First-principles data

Al-substituted beta-Ga2O3 (C2/m, Ga-site fraction 1.67%, dopant concentration 6.3×10²⁰ cm⁻³) (uncharged dopants in a regular array, each next to 6 oxygen atoms, r2SCAN lattice as before doping, mirror-only site symmetry, SOC ignored) was studied in r2SCAN (remark: not checked against measurements; another form is close in energy, and other methods may prefer it), where its band velocity relative to the undoped band's (corrected for the array's band folding, conduction band, at the level that one electron per dopant would reach) equals 0.99, its spectral weight kept by the unfolded band (conduction band, at the level that one electron per dopant would reach) equals 100 %, its share of the band on Al (conduction band, at the level that one electron per dopant would reach) equals 0.3 % and its share of the band on the replaced atom before doping (conduction band, at the level that one electron per dopant would reach) equals 0.9 %.